Calculated properties

We ran DFT-r2SCAN on Zn3Y3Si2 [Cmcm] and found that its mean atoms-in-molecules (AIM) charge on Y is 1.65 e, its mean atoms-in-molecules (AIM) charge on Zn is -0.77 e and its mean atoms-in-molecules (AIM) charge on Si is -1.33 e. We ran DFT-r2SCAN on AlCu3Pt12 [P4/mmm] and found that its volume is 14.5 Å^3/atom.